Calculated properties

single W adatom on the Cu_0.75Zn_0.25 top layer of Cu(111) / r2SCAN+rVV10 (remark: the added element's arrangement is assumed) / nearest Cu neighbor distance at the minimum-energy binding site 2.48 Å / Δz from the clean surface's topmost atom, at the most stable binding site 1.80 Å / net Bader charge at the lowest-energy adsorption site 0.25 e / adatom local spin magnetic moment, magnitude, by Hirshfeld analysis at the energetically most favourable site 3.55 Bohr magnetons
a single Mo adatom on two layers of pseudomorphic Cu on Co(0001) / RPBE (remark: the added element's arrangement is assumed) / nearest Cu neighbor distance at the minimum-energy binding site 2.56 Å / Δz from the clean surface's topmost atom, at the most stable binding site 2.06 Å / net Bader charge at the lowest-energy adsorption site 0.39 e / adatom local spin magnetic moment, magnitude, by Hirshfeld analysis at the energetically most favourable site 3.96 Bohr magnetons